a-SiO2 (4.1 OH/nm²), reaction O-[C3H9Si]* + HfCpCl3 → O-Hf(C5H5)Cl2* + [C3H9Si]Cl (HfCpCl3 = trichloro(cyclopentadienyl)hafnium) at a full inhibitor layer of (dimethylamino)trimethylsilane (bound by SiMe3(NMe2) + H* → SiC3H9* + C2H7N; 2.8 per nm²), less one molecule per cell,, 1.45 nm² cell, gas at 10 Pa / transition-state theory on rev-vdW-DF2//r2SCAN+rVV10 (remark: not checked against measurements; one patch of a glass that a learned potential made; the slab has a lower form; with estimated vibrations) / log10 of the site-normalized net reaction rate in s⁻¹ at 150 °C, with competing channels neglected: -18.6 / log10 of the site-normalized net reaction rate in s⁻¹ at 250 °C, with competing channels neglected: -15.4 / log10 of the site-normalized net reaction rate in s⁻¹ at 350 °C, with competing channels neglected: -13.2